Computed values

Task: estimate the optB88-vdW result for Ta2Sn2S7Se [P3m1] (+1.5% uniaxial strain along [11-20]).
Answer: density of electronic states g(E) within roughly 0.4 eV on either side of the Fermi level 0.329 states/eV per atom

Task: estimate the DFT-r2SCAN result for GaAlZn4Sr2Ge2 [Amm2].
Answer: density of electronic states g(E) within roughly 0.4 eV on either side of the Fermi level 0.223 states/eV per atom, Γ-point frequency of the computational cell's topmost phonon branch 319.9 1/cm and alloy formation enthalpy from the I4mm parent compounds SrZn2GaGe and SrZn2AlGe 1.648 meV/atom

As measured, unstrained Sb2Se3 (Pnma) has a band gap of 1.2 eV (300 K).
Q: What does GW (G₀W₀@HSE06) give for orthorhombic Sb2Se3 [Pnma] (-3% biaxial strain in the (010) plane)?
A: The calculated band gap Eg is 1.30 eV.

Q: What does MACE-MPA-0 (machine-learned potential) give for Al3In2As4Sb [Cm]?
A: The G_Hill is 26.01 GPa, the aggregate Young's modulus Y (VRH) is 68.14 GPa, the Poisson's ratio from the Hill-averaged bulk and shear moduli is 0.310, the HV (empirical estimate) is 3.927 GPa, the polycrystalline longitudinal sound velocity is 4.558 km s⁻¹ and the polycrystalline transverse sound velocity is 2.391 km s⁻¹.